Simulation summary

SG4 predicts that the (100) surface of InAlAsSb [Pmn21] (10.8 Å film) has an ionization energy of 4.8 eV.
HSE06+D3 gives a sheet of Sb2STe2 [P2/m] (1 layer) an ionization energy of 5.4 eV.
r²SCAN+D3(BJ) predicts that an isolated sheet of Cl₆HgPt [C2/m] (1L) has an ionization energy of 7.0 eV.
HSE06 hybrid DFT gives AgScTe₂(100) surface [P4̄2₁m] (13.4 Å thick layer) an ionization energy of 5.7 eV.
HSE06 hybrid DFT gives a film with its surfaces parallel to the (010) planes of Cd₄S₅Zn (roughly 10 Å in thickness, a {110} face of the cubic parent, outermost sulfur substituted with tellurium) an ionization energy of 5.2 eV.
HISS predicts that Cd₂Hg₂STe₃(010) surface [Cm] (11.2 Å thick layer) has an ionization energy of 5.9 eV.
GGA-PBEsol gives the (100) surface of CsK2AsO4 [I-42m] (15.9 Å film) an ionization energy of 5.2 eV.
DFT-LDA gives an isolated sheet of PS₃Zn an ionization energy of 6.4 eV.
HSE06 hybrid DFT predicts that AlIn₄P₄Sb(112̄0) surface [Cm] (4.2 Å thick layer) has an ionization energy of 5.8 eV.
PBEsol+D3(BJ) predicts that the (100) surface of Cu2InAlTe4 [I-4] (15.2 Å film) has an ionization energy of 4.7 eV.
sX-LDA gives the (001) surface of KICl2 [C2/c] (17.3 Å film) an ionization energy of 7.0 eV.
r²SCAN+rVV10 gives CGe₃Si₂(112̄0) surface [P3m1] (3.7 Å thick layer) an ionization energy of 5.1 eV.
r2SCAN meta-GGA gives BiNPr₂(100) surface [P4/nmm] (4.6 Å thick layer) an ionization energy of 3.2 eV.
r2SCAN meta-GGA predicts that the (11-20) surface of Ga4AlPSb4 [R3m] (6.4 Å film) has an ionization energy of 5.0 eV.
GGA-PBEsol predicts that the (001) surface of Mg2CuAs2O8 [P-1] (6.2 Å film) has an ionization energy of 7.1 eV.
HSE06 hybrid DFT predicts that lanthanum dititanate(110) surface [C2/m] (5.8 Å thick layer) has an ionization energy of 7.0 eV.